{"formula": "γ-magnesium hydride", "case": "+1% equibiaxial strain in (001)", "xc": "GGA-PBE", "distance from magnesium to the furthest atom in its first coordination sphere [Å]": 2.017, "lattice strain perpendicular to the (001) planes [%]": -0.532}
{"formula": "MgZnO2", "sg": "C2/m", "case": "+1.5% biaxial strain in the (001) plane", "xc": "GGA-PBEsol", "distance from magnesium to the furthest atom in its first coordination sphere [Å]": 2.142, "lattice strain perpendicular to the (001) planes [%]": -1.147}
{"formula": "MgCdZn₂O₄", "sg": "Pm", "case": "uniaxial strain ∥ [010]: +1.2%", "xc": "GGA-PBE", "distance from magnesium to the furthest atom in its first coordination sphere [Å]": 2.037, "mean transverse normal strain [%]": -0.413}
{"formula": "MgPb", "sg": "Pmma", "xc": "GGA-PBEsol", "distance from magnesium to the furthest atom in its first coordination sphere [Å]": 3.799}
{"formula": "Mg₃Be₃Zn₂S₈", "sg": "C2/m", "case": "P = 4 GPa", "xc": "GGA-PBE", "distance from magnesium to the furthest atom in its first coordination sphere [Å]": 3.264, "(V − V_0)/V_0 [%]": -12.65}
{"formula": "MgZn₄SeTe₄", "sg": "Imm2", "xc": "GGA-PBE", "distance from magnesium to the furthest atom in its first coordination sphere [Å]": 2.786}
{"formula": "SrMgHfZrO6", "sg": "Pmm2", "xc": "GGA-PBEsol", "distance from magnesium to the furthest atom in its first coordination sphere [Å]": 2.077}
{"formula": "MgCd5S3Te3", "sg": "Pm", "case": "+1.2% biaxial strain in the (001) plane", "xc": "GGA-PBE", "distance from magnesium to the furthest atom in its first coordination sphere [Å]": 2.887, "lattice strain perpendicular to the (001) planes [%]": -0.924}
{"formula": "MgSn5O6", "sg": "Pm", "case": "at 2.5 GPa", "xc": "r2SCAN+D3(BJ)", "distance from magnesium to the furthest atom in its first coordination sphere [Å]": 2.019, "(V − V_0)/V_0 [%]": -6.579}
{"formula": "MgZnCu", "sg": "Imma", "case": "uniaxial strain ∥ [100]: +3.6%", "xc": "LDA", "distance from magnesium to the furthest atom in its first coordination sphere [Å]": 3.047}
{"formula": "Mg₄ZrSnO₈", "sg": "P2/m", "case": "+3% equibiaxial strain in (001)", "xc": "r²SCAN", "distance from magnesium to the furthest atom in its first coordination sphere [Å]": 2.389, "lattice strain perpendicular to the (001) planes [%]": -1.955}
{"formula": "Mg₃ZnO₄", "sg": "C2/m", "case": "+1.5% equibiaxial strain in (001)", "xc": "GGA-PBE", "distance from magnesium to the furthest atom in its first coordination sphere [Å]": 2.164, "lattice strain perpendicular to the (001) planes [%]": -0.975}
{"formula": "MgCdHg₃ZnTe₆", "sg": "P1", "xc": "r²SCAN", "distance from magnesium to the furthest atom in its first coordination sphere [Å]": 2.804}
{"formula": "Mg₆SnS₄Te₃", "sg": "Immm", "xc": "GGA-PBEsol", "distance from magnesium to the furthest atom in its first coordination sphere [Å]": 2.969}
{"formula": "clinopyroxene MgGeO3", "sg": "C2/c", "case": "at 1.5 GPa", "xc": "GGA-PBE", "distance from magnesium to the furthest atom in its first coordination sphere [Å]": 2.211, "(V − V_0)/V_0 [%]": -1.330}
{"formula": "MgCdZnO₃", "sg": "Cm", "case": "+1% equibiaxial strain in (001)", "xc": "r²SCAN", "distance from magnesium to the furthest atom in its first coordination sphere [Å]": 2.028, "lattice strain perpendicular to the (001) planes [%]": -1.205}